First-principles data

Q: What does PBE0-D3(BJ) give for gaseous Mn(tfac)2 (tfac: trifluoroacetylacetonato)?
A: The energy of the quartet relative to the sextet is 82.3 kJ/mol.

Q: What does ωB97M-V//PBE0-D3(BJ) give for gaseous Mn(dmamp)2 (dmamp: 1-dimethylamino-2-methyl-2-propoxo)?
A: The energy of the quartet relative to the sextet is 55.7 kJ/mol.

Q: What does ωB97M(2)//PBE0-D3(BJ) give for gaseous Fe(mmp)3 (mmp: 1-methoxy-2-methyl-2-propoxo)?
A: The energy of the quartet relative to the sextet is 27.3 kJ/mol.

Task: estimate the r2SCAN-D4//PBE0-D3(BJ) result for gaseous Mn(dmae)2 (dmae: 2-dimethylaminoethoxo).
Answer: energy of the quartet relative to the sextet 39.4 kJ/mol

Q: What does r2SCAN-D4//PBE0-D3(BJ) give for gaseous ReCl2?
A: The energy of the quartet relative to the sextet is 70.8 kJ/mol.